Calculated properties

Calculations on oxygen vacancy near the a-ZrO2/a-SiO2 interface (site in the amorphous ZrO2 film, 3.0 Å off interface 2, CN = 4 (Zr)) with HSE06 hybrid DFT (remark: one site in one model) yield a net spin moment (charge state 0) of 0.00 μB and a shortest distance across the vacancy, Zr-Zr (charge state 0) of 3.15 Å. Calculations on a Zn atom (bonded to 5 O; to 4 O without the defect; 3.67 Å from the defect) at an O vacancy holding one H (charge -1; as H on metal; the missing O was bonded to 4 Zn; nearest metals Zn at 1.7 Å, Zn at 1.8 Å, Zn at 2.3 Å, Zn at 3.2 Å and Zn at 3.4 Å) in amorphous In-Zn oxide (In:Zn = 1:2) with r2SCAN meta-GGA (remark: not checked against measurements; a learned potential made the glass; it may ionize in a larger cell; metals trap two of the electrons, and in HSE06 such forms are almost never as stable as charge +1; includes a lasting rearrangement of the glass; without the cell's charged background, about 0.2 eV higher per unit of positive charge; with the core hole its sign may differ) yield an initial-state Zn 1s binding-energy shift (relative to its element's mean in the defect-free film) of -0.24 eV and an initial-state Zn 1s binding-energy shift (relative to the same atom without the defect) of 0.09 eV. With HISS + transition-state theory with a kT/h prefactor, we obtain for a near-interface Si dangling bond with three Si back-bonds at HfO2/Si(001) (0.6 Å into the Si from interface 1, the upper (001) face of Si against HfO2, total charge 0, reaction: Si-H + H′2 → Si-H′ + HH′) (remark: one path at one site in one model; an end point may not be fully relaxed; more than one step, with one saddle converged; the same calculation in HSE06 missed its lab check) a log10 of the zero-point-corrected forward rate per second (at 125 °C) of -16.7, a log10 of the zero-point-corrected forward rate per second (at 400 °C) of -4.4, a log10 of the zero-point-corrected reverse rate per second (at 125 °C) of -15.9 and a log10 of the zero-point-corrected reverse rate per second (at 400 °C) of -3.9. With ωB97X-D3(BJ), we obtain for the homogeneous gas-phase protolytic reaction between IrCl3 and H2O2 producing Ir(OOH)Cl2 and HCl a H-Cl distance (new bond in the second product) of 1.28 Å and a H-Cl Mayer bond order (new bond in the second product) of 0.99.